Computed values

Compound	Symmetry	Method	Result
GaSnS2	No. 140	r2SCAN	E_f -0.53 eV atom⁻¹
Cs2MnO4	No. 62	r²SCAN+U	average on-site plus induced spin moment μs per Mn 1 μ_B
Pd12Au3Al	No. 123	r2SCAN	net spin moment 0.03 Bohr magnetons per atom
C6H10O5	No. 4	r²SCAN+rVV10 shifted to the HSE06 gap	lowest photon energy with direct absorption coefficient α_dir ≥ 1 μm⁻¹ 6.51 eV; computed energy difference ΔE (absorption onset minus band gap) 0.09 eV; lowest photon energy with direct absorption coefficient α_dir ≥ 10 μm⁻¹ 7.69 eV; direct-transition absorption coefficient α(589 nm) 0.00 per μm; ideal solar cell efficiency η (thickness L = 0.5 μm, direct absorption) 0.0 %
ordered W0.25Mo0.75Te0.5Se1.5	No. 187	r²SCAN+rVV10	atomic volume 21.8 A^3/atom
Sc3MgS	No. 221	r2SCAN	ε″ (interband, 3 eV) 5.9; ε″ (interband, 5 eV) 6.7
ZnTa2(P2O7)3	No. 14	r2SCAN	E_f -2.50 eV atom⁻¹
Ni4Rh2Pt3	No. 12	r2SCAN	atomic volume 13.1 A^3/atom
BaVOF5	No. 57	r2SCAN	band gap pressure coefficient -29.8 meV/GPa; computed dE_g/d ln V 0.96 eV; computed volume deformation potential of the minimum direct band gap 0.96 eV; bulk modulus 32.1 GPa
KBa2Cr2F11	No. 139	HSE06	max abs(m) in Cr atomic spheres 2.40 μ_B
C13H12O2S2	No. 2	r²SCAN+rVV10 shifted to the HSE06 gap	long-wavelength refractive index 1.81; high-frequency relative permittivity 3.29; n at 589 nm 1.86; long-wavelength Δn 0.258; Δn at 589 nm 0.288; Abbe number 24
BiSF	No. 194	r2SCAN	Bi 6s PDOS per atom integrated over occupied states 1.9; barycentre of the filled part of the Bi 6s band referenced to the valence band edge Ev -9.48 eV; Bi 6p PDOS per atom integrated over occupied states 1.5; barycentre of the filled part of the Bi 6p band referenced to the valence band edge Ev -3.65 eV; S 3p PDOS per atom integrated over occupied states 4.7; barycentre of the filled part of the S 3p band referenced to the valence band edge Ev -1.93 eV
Cr5Se8	No. 164	r2SCAN	electronic DOS at the Fermi energy 0.28 per eV per atom
Ti12AlSn3	No. 47	r2SCAN	atomic volume 17.9 A^3/atom
C18H20N4O8	No. 2	r²SCAN+rVV10	electron effective mass 6.10 m_0
In6Ge2IrO8	No. 225	HSE06	computed electronic band gap 0.00 eV
Y2MnS4	Fd-3m	r2SCAN	density of states effective mass for electrons 0.54 m_0; effective DOS Nc (T = 300 K) 9.9e+18 per cm³; spacing of the two lowest conduction bands in the spin channel of the CBM 0.28 eV; hole mass 1.2 m_0; valence-band density-of-states effective mass 1.9 m_0; valence band effective density of states Nv at 300 K 6.8e+19 per cm³
Ba4Cr2US9	No. 150	HSE06	computed direct gap Eg^dir 2.16 eV
TaFeIrZn	No. 216	r2SCAN	unscreened free-carrier plasma energy ħω_p 2.08 eV; lowest-energy plasmon 16.26 eV; fraction of incident sunlight absorbed by an opaque specimen 47 %; daylight transmittance of a 10 nm film 25 %; average interband dielectric loss factor ε″ over the 800–2500 nm band 37
TiZn2Ga	P4/mmm	r2SCAN	absorption cross section per unit volume of a small sphere in water from 400 to 700 nm 14 μm²/μm³; absorption cross section per unit volume of a small sphere in water from 700 to 1350 nm 6.5 μm²/μm³
Au6GaSi	No. 2	r2SCAN	atomic volume 18.3 A^3/atom
RhPd3Cu2	No. 123	r2SCAN	electronic DOS at the Fermi energy 0.57 per eV per atom
YNbPd2Sn2	No. 31	r2SCAN	closest Nb–Pd contact distance 2.58 angstrom; closest Pd–Sn contact distance 2.65 angstrom; closest Y–Pd contact distance 2.81 angstrom
ThP2	No. 62	r2SCAN	C44 51.1 GPa; C55 69.5 GPa; C66 81.9 GPa